With DFT-r2SCAN, we obtain for TaMoSe$_2$Te$_2$ (P-6m2) (remark: doubtful) a DOS near E$_F$ (about ±0.4 eV) of 0.494 states/eV per atom.
Calculations on W substituting for Mo (site 1 of 2) in MoN (P63/mmc) (25% W) with DFT-PBE yield a DOS near E$_F$ (about ±0.4 eV) of 0.399 states/eV per atom.
Calculations on neutral antisite copper on the platinum sublattice (Cu$_{Pt}$) in Ir$_2$PtCuAl$_4$ (Pm) (simulation box of 32 atoms) with DFT-PBE yield a DOS near E$_F$ (about ±0.4 eV) of 0.442 states/eV per atom.
With DFT-PBEsol, we obtain for Mn substituting for Nb in D022 NbAl3 (I4/mmm) (11.1% Mn) a DOS near E$_F$ (about ±0.4 eV) of 0.180 states/eV per atom, a spin polarisation near the Fermi level of 8.40 %, a net magnetic moment of the simulation cell (spin only) of 1.828 μB and a maximum atom-resolved spin moment of 2.037 μB.
Calculations on Ti substituting for Sc in B2 ScAl (Pm-3m) (1 in 16) with DFT-PBEsol yield a DOS near E$_F$ (about ±0.4 eV) of 0.546 states/eV per atom.
With DFT-PBEsol, we obtain for Ge substituting for Si (next to 4 Ni and 5 Pd) in PdNiSi (Cm) (1 in 9) a DOS near E$_F$ (about ±0.4 eV) of 0.275 states/eV per atom.
With DFT-PBE, we obtain for a sulfur atom occupying an antimony lattice site (S$_{Sb}$) in ordered InP$_{0.5}$Sb$_{0.5}$ (P3m1) (x_S = 11.1%) (remark: doubtful) a DOS near E$_F$ (about ±0.4 eV) of 0.106 states/eV per atom.
Calculations on a germanium atom occupying an aluminum lattice site (Ge$_{Al}$) (next to 6 Al and 6 Ta) in Ti$_3$Ta$_3$Al$_2$C$_4$ (P3m1) (1 in every 8 substituted) with SCAN yield a DOS near E$_F$ (about ±0.4 eV) of 0.316 states/eV per atom.